DFT results

At the r2SCAN+U level, β-Cu2As2O7 shows an average Bader charge of Cu of 1.33 e, an average Bader charge of As of 2.90 e and an average Bader charge of O of -1.21 e.
According to DFT-r2SCAN, NiFe2Cr (space group I-4m2, no. 119) has a magnetic moment at the Cr site of -2.59 μ_B and a magnetic moment at the Ni site of 0.42 μ_B.